[PBE+U] Sn3CoKO8 in Cm, no. 8: magnetic moment = 0.00 μB/atom